## Sn$_4$Zn$_2$S$_3$Se$_3$ (C2/m), pressure: 1.5 GPa
r²SCAN results
density of states within about 0.4 eV of the Fermi level: 0.097 states/eV per atom

## Pd$_8$CuNiIn$_6$ (I4/mmm)
SOGGA results
density of states within about 0.4 eV of the Fermi level: 0.527 states/eV per atom

## LaPt$_5$ (R3m)
MGGAC results
density of states within about 0.4 eV of the Fermi level: 0.796 states/eV per atom

## AgAuGa$_2$S$_8$ (P$\bar{1}$)
GGA-PBEsol results
density of states within about 0.4 eV of the Fermi level: 0.355 states/eV per atom

## SrFeRhAs$_2$ (C2)
GGA-PBEsol results
remark: doubtful: it relaxed to a cell whose proportions differ from the given one's by over 8%
density of states within about 0.4 eV of the Fermi level: 0.522 states/eV per atom
energy relative to the I-4m2 order: -27.18 meV/atom

## TiFeN (P4/nmm), ferromagnetic alignment
r²SCAN results
density of states within about 0.4 eV of the Fermi level: 0.443 states/eV per atom
spin polarisation near the Fermi level: -22.65 %
largest spin moment on one atom: 2.655 μB

## Ti4Co2AgIn4 (P2/m)
r²SCAN results
density of states within about 0.4 eV of the Fermi level: 0.657 states/eV per atom

## SnPbGe$_2$ (Pmc2$_1$)
r²SCAN results
density of states within about 0.4 eV of the Fermi level: 0.099 states/eV per atom

## Nb2AlW12 (I4/m), +3% shear strain between [110] and [001]
GGA-PBEsol results
density of states within about 0.4 eV of the Fermi level: 0.561 states/eV per atom
energy relative to the unstrained cell: 5.441 meV/atom
shear stress: 3.676 GPa

## Hf$_2$Fe$_2$Ir$_2$InGa (P$\bar{4}$m2)
r²SCAN results
density of states within about 0.4 eV of the Fermi level: 0.328 states/eV per atom

## Sn$_3$Si$_5$C$_6$Ge$_2$ (P3m1), -0.8% (0001) biaxial strain
r2SCAN+rVV10 results
density of states within about 0.4 eV of the Fermi level: 0.134 states/eV per atom
energy relative to the unstrained cell: 1.740 meV/atom
mean in-plane stress, positive in tension: -2.273 GPa

## NiCu$_8$In$_5$ (Amm2)
GGA-PBEsol results
density of states within about 0.4 eV of the Fermi level: 0.292 states/eV per atom

## In$_5$Ga$_3$As$_8$ (C2/m), at the lattice parameters of In$_5$Ga$_3$Sb$_8$
HSE results
density of states within about 0.4 eV of the Fermi level: 0.330 states/eV per atom

## MnFe$_4$Pt$_3$ (Pm), -1% (001) biaxial strain
GGA-PBEsol results
density of states within about 0.4 eV of the Fermi level: 0.976 states/eV per atom
largest spin moment on one atom: 2.803 μB
energy relative to the unstrained cell: 3.141 meV/atom
mean in-plane stress, positive in tension: -4.081 GPa

## TaW3S7Te (P3m1), +3% uniaxial strain along [11-20]
HSE06+D3(BJ) results
density of states within about 0.4 eV of the Fermi level: 0.163 states/eV per atom

## NbSeS (P-3m1), P-3m1 order with 12% unlike pairs
rev-vdW-DF2 results
density of states within about 0.4 eV of the Fermi level: 0.526 states/eV per atom
energy relative to the P-3m1 order with 25% unlike pairs: -2.211 meV/atom

## Fe$_3$Pt$_2$PdNi$_6$ (Pmm2), pressure: 10 GPa
r2SCAN-L results
density of states within about 0.4 eV of the Fermi level: 0.808 states/eV per atom
spin polarisation near the Fermi level: -60.97 %
largest spin moment on one atom: 3.038 μB

## GaAl$_5$N$_5$Sb (P3m1), +1.5% (0001) biaxial strain
HSE results
density of states within about 0.4 eV of the Fermi level: 0.074 states/eV per atom

## HfW$_4$Se$_{10}$ (P$\bar{3}$m1)
rSCAN results
density of states within about 0.4 eV of the Fermi level: 0.429 states/eV per atom

## Pd$_2$CuSb (Immm)
LDA results
density of states within about 0.4 eV of the Fermi level: 0.445 states/eV per atom

## Pd9AuSn2 (P-3m1), on the lattice of Ni9AuSn2
GGA-PBEsol results
density of states within about 0.4 eV of the Fermi level: 0.380 states/eV per atom

## CoIn2 (Fddd), -1.5% uniaxial strain along [001]
GGA-PBEsol results
density of states within about 0.4 eV of the Fermi level: 0.929 states/eV per atom
energy relative to the unstrained cell: 2.062 meV/atom
uniaxial stress, positive in tension: -2.533 GPa

## HfTiVN$_4$ (Cmc2$_1$)
HSE results
density of states within about 0.4 eV of the Fermi level: 0.098 states/eV per atom

## Pd$_4$NiAuIn$_6$ (I4/mmm)
r²SCAN results
density of states within about 0.4 eV of the Fermi level: 0.295 states/eV per atom
shear modulus (Hill average): 28.77 GPa
Young's modulus (Hill average): 80.08 GPa
elastic constant C11: 173.3 GPa
elastic constant C12: 80.09 GPa
elastic constant C13: 113.5 GPa